NaLiPNbS6 [R3] by PBEsol -> electron band mass 1.20 mₑ
tetragonal zirconia (100), 5.4-Å-thick slab by HSE06@PBE -> theoretical E_g (direct) 4.412 eV; vs experiment: ZrO2 (tetragonal, P42/nmc): smallest direct gap = 5.87 eV (film, nanostructure, 5 nm layers in Al2O3 nanolaminate, Al2O3 absorption subtracted, optical transmission and reflection)
CSi7 [#115] by r²SCAN -> electronic DOS in a window of about ±0.4 eV centered on the Fermi energy 0.045 states/eV per atom
NiCuZn2 [#47], Fe substitutional on Ni (Fe_Ni), in-plane biaxial strain of -2.4%, (010)-oriented ({001} in the tetragonal setting), 1 of 8 sites doped by r²SCAN (remark: doubtful: it includes the strain energy of another functional's geometry) -> substitution energy 0.8 eV
diamond-cubic Ge [Fd-3m], (111) surface, 9.8 Å film, hydrogen-capped by PBEsol -> slab thickness between the outermost non-H nuclei 7.264 Å, minimum interatomic distance excluding H atoms 2.444 Å
ordered TiSi0.5Ge1.5 [#13] by PBEsol -> mean nearest-neighbour (NN) distance of silicon for a coordination number of 10 2.723 Å
BiTaS2Se2 [#8], free-standing 2D crystal, 1L nanosheet by LDA -> vacuum work function 5.8 eV
ordered Na0.5Li0.5NbO3 [#146] by MACE-MPA-0 (machine-learned potential) -> VRH shear modulus G 39.34 GPa, polycrystalline Young's modulus (Hill) 102.5 GPa, energy relative to the composition-weighted average of LiNbO3 and NaNbO3 in their R3c forms 13.18 meV per atom, VRH Poisson's ratio 0.303, speed of sound (longitudinal, polycrystalline) 5.680 km s⁻¹, v_t (polycrystal) 3.019 km s⁻¹